Simulation summary

Crystal	Symmetry	Method	Result
Zr-Ni-Cu-Al compound ZrNiCuAl	P6_3mc	PET-OMat-S (machine-learned potential)	elastic modulus C44 57.34 GPa; Poisson's ratio (Hill) 0.303; vL (polycrystal) 5.703 km s⁻¹; shear sound speed (polycrystalline) 3.029 km s⁻¹; θD^el 408.0 K
platinum nickel silicide (PtNiSi)	P3m1	MACE-MPA-0 (machine-learned potential)	elastic modulus C44 46.39 GPa; Poisson's ratio (Hill) 0.375; vL (polycrystal) 4.469 km s⁻¹; shear sound speed (polycrystalline) 2.001 km s⁻¹; θD^el 280.4 K
Ca-Sc-Ru compound CaSc2Ru	P4/mmm	PET-OMat-S (machine-learned potential)	elastic modulus C44 21.24 GPa; Poisson's ratio (Hill) 0.291; vL (polycrystal) 4.731 km s⁻¹; shear sound speed (polycrystalline) 2.570 km s⁻¹; θD^el 295.9 K
Hg2STe6Zn5	R3m	GGA-PBEsol	elastic modulus C44 17.79 GPa; Poisson's ratio (Hill) 0.323; vL (polycrystal) 3.428 km s⁻¹; shear sound speed (polycrystalline) 1.754 km s⁻¹; θD^el 191.7 K
Ag2CuVTe4	P-42m	HISS	elastic modulus C44 9.08 GPa; Poisson's ratio (Hill) 0.286; vL (polycrystal) 2.476 km s⁻¹; shear sound speed (polycrystalline) 1.356 km s⁻¹; θD^el 142.3 K
Mo-Ni compound MoNi5	P-62m	PET-OMat-S (machine-learned potential)	elastic modulus C44 63.06 GPa; Poisson's ratio (Hill) 0.334; vL (polycrystal) 5.861 km s⁻¹; shear sound speed (polycrystalline) 2.924 km s⁻¹; θD^el 433.1 K
Ir-Au compound Ir2Au	I4/mmm	PET-OMAD-S (machine-learned potential)	elastic modulus C44 99.80 GPa; Poisson's ratio (Hill) 0.315; vL (polycrystal) 4.352 km s⁻¹; shear sound speed (polycrystalline) 2.262 km s⁻¹; θD^el 305.3 K
scandium gallium nitride (ScGa5N6)	P3m1	PET-MAD-S 1.6 (machine-learned potential)	elastic modulus C44 57.64 GPa; Poisson's ratio (Hill) 0.298; vL (polycrystal) 7.172 km s⁻¹; shear sound speed (polycrystalline) 3.848 km s⁻¹; θD^el 560.8 K
zinc titanium oxide (Zn6TiO8)	Fm-3m	optPBE-vdW	elastic modulus C44 63.46 GPa; Poisson's ratio (Hill) 0.346; vL (polycrystal) 5.958 km s⁻¹; shear sound speed (polycrystalline) 2.894 km s⁻¹; θD^el 437.0 K
VMo4	R-3m	PET-OMat-S (machine-learned potential)	elastic modulus C44 117.0 GPa; Poisson's ratio (Hill) 0.316; vL (polycrystal) 6.279 km s⁻¹; shear sound speed (polycrystalline) 3.256 km s⁻¹; θD^el 437.1 K
BrCs2IK2O	I4mm	MACE-MPA-0 (machine-learned potential)	elastic modulus C44 0.99 GPa; Poisson's ratio (Hill) 0.330
yttrium lanthanum indium oxide (Y2LaInO)	P4/mmm	SevenNet-l3i5 (machine-learned potential)	elastic modulus C44 24.22 GPa; Poisson's ratio (Hill) 0.348; vL (polycrystal) 4.402 km s⁻¹; shear sound speed (polycrystalline) 2.127 km s⁻¹; θD^el 248.6 K
potassium rubidium magnesium arsenide (K3RbMgAs2)	R3m	SevenNet-0 (machine-learned potential)	elastic modulus C44 5.10 GPa; Poisson's ratio (Hill) 0.316; vL (polycrystal) 2.987 km s⁻¹; shear sound speed (polycrystalline) 1.549 km s⁻¹; θD^el 149.9 K
yttrium rhodium germanide (YRhGe3)	I4mm	PET-MAD-S 1.6 (machine-learned potential)	elastic modulus C44 29.78 GPa; Poisson's ratio (Hill) 0.367; vL (polycrystal) 4.359 km s⁻¹; shear sound speed (polycrystalline) 1.998 km s⁻¹; θD^el 251.9 K
Ru-Pt-Ga-Al compound RuPtGaAl	F-43m	GGA-PBEsol	elastic modulus C44 101.6 GPa; direction-averaged ωp 4.617 eV; product of resistivity and electron mean free path, averaged over directions 16.58 10⁻¹⁶ Ω m²; Poisson's ratio (Hill) 0.354; vL (polycrystal) 5.112 km s⁻¹; shear sound speed (polycrystalline) 2.431 km s⁻¹
Mo-Au-Ag compound MoAu2Ag	P4/mmm	MACE-MPA-0 (machine-learned potential)	elastic modulus C44 55.86 GPa; Poisson's ratio (Hill) 0.369; vL (polycrystal) 3.773 km s⁻¹; shear sound speed (polycrystalline) 1.719 km s⁻¹; θD^el 223.9 K